{"compound": "SiHCH2CHCH2_ad → SiCH2CHCH2_ad + H_ad on δ-Ni2Si (100) (Ni-terminated, axes b < a < c)", "method": "harmonic transition-state theory on rev-vdW-DF2", "remark": "this method missed its lab check on barriers", "log10(k1/s⁻¹), forward step, T = 200 °C": 10.9, "log10(k1/s⁻¹), forward step, T = 300 °C": 11.5, "log10(k1/s⁻¹), forward step, T = 400 °C": 11.8, "log10 of the reverse rate constant in s⁻¹ at 300 °C, per site at unit coverages": 10.3}
{"compound": "the reaction Ru(dmpd)2* + H* → Ru(dmpd)* + Hdmpd* on Ru(0001)", "system": "Hdmpd: 2,4-dimethyl-1,3-pentadiene, dmpd: 2,4-dimethylpentadienyl", "method": "harmonic transition-state theory on r²SCAN+rVV10//rev-vdW-DF2", "remark": "the same calculation in rev-vdW-DF2 missed its lab check on barriers; the saddle is only one stage's, and another may be higher; DFT didn't follow the whole path", "log10(kf/s⁻¹) at 200 °C, per site at unit coverages": 4.2, "log10(kf/s⁻¹) at 300 °C, per site at unit coverages": 5.8, "log10(kf/s⁻¹) at 400 °C, per site at unit coverages": 6.9, "log10 of the reverse rate constant in s⁻¹ at 300 °C, per site at unit coverages": -21.7}